Simulation summary

Compound & Symmetry & Method & Magnetic moment per atom [μB per atom] \\
\hline
orthorhombic magnesium nickel silicide MgNiSi$_2$ & Cmcm & DFT (r2SCAN) & 0.00 \\
ferroelectric NaNO$_2$ & - & DFT (r2SCAN) & 0.00 \\
hexagonal Ba$_3$As$_2$P & P$\bar{6}$2m & DFT (r2SCAN) & 0.00 \\
rhombohedral NiGeO$_3$ & R$\bar{3}$ & r²SCAN+U & 0.00 \\
olivine-type Mn$_2$SiS$_4$ & - & HSEsol & 0.00 \\
trigonal yttrium fluoride YF$_3$ & P$\bar{3}$c1 & DFT (r2SCAN) & 0.00 \\
cubic indium selenide In$_3$Se$_4$ & Fd$\bar{3}$m & DFT (r2SCAN) & 0.00 \\
monoclinic strontium magnesium tin nitride SrMg$_3$SnN$_4$ & Cm & r²SCANh & 0.00 \\
Ti3Nb2B6 & Cmmm & DFT (r2SCAN) & 0.00 \\
monoclinic strontium gallium arsenide Sr$_3$Ga$_2$As$_4$ & C2/c & r²SCAN+rVV10 & 0.00 \\
LiCdAlTe3 & Cm & hybrid DFT (HSE06) & 0.00 \\
tetragonal technetium cobalt germanide TcCoGe$_4$ & I4/mcm & DFT (r2SCAN) & 0.00 \\